When Y dissolved in orthorhombic TiSi in Pnma, orthorhombic (rich limits set by the pure elements or spontaneous vacancies, ignoring other compounds) is calculated with optB86b-vdW on r²SCAN geometries (remark: the same calculation in r2SCAN missed its lab check), the Q (V_Ti mechanism, equilibrium, Ti-rich, from the most stable site) is 6.42 eV and the equilibrium activation energy for diffusion by the Ti vacancy mechanism, relative to its most stable site (Si-rich limit) is 4.87 eV.